DFT results

Crystal & Case & Theory & Remark & Result \\
\hline
hydroxylated (101) surface of α-cristobalite SiO2, 4.9 OH nm⁻², all single silanols & reaction O-HfI3* + H2O → O-HfI2(OH)* + HI (co-reactant's ligand exchange; following O-H* + HfI4 → O-HfI3* + HI; the grafted Hf is bonded to one O and one OH of the surface), surface cell area 1.63 nm² & r2SCAN+rVV10 & this method missed its lab check on barriers & activation energy with respect to the adsorbed reactant 1.06 eV; ETS relative to separated reactants -0.10 eV; backward barrier from an intermediate 0.34 eV; overall barrier height, largest energy difference between any state and a later, higher one, counting desorption 1.22 eV \\
2×1-reconstructed Si0.5Ge0.5(100) surface, one Cl per dimer atom & etch step (*Si)2(*SiCl)GeCl + HCl(g) → (*Si)2GeCl2 + *SiHCl (HCl breaking the Ge-Si dimer bond), site with one Ge atom initially bonded to one Cl (2.16 Å) and three Si (2.40, 2.41, 2.46 Å), 1.22 nm² surface cell & RPBE//r2SCAN+rVV10 & r2SCAN+rVV10 missed its lab check on barriers; one random arrangement of the alloy & reaction barrier with respect to the adsorbed reactant 2.22 eV; transition state energy with respect to the separated reactants 2.26 eV; backward reaction barrier 1.17 eV; overall energy barrier (largest energy rise from any state to any later state) 2.26 eV \\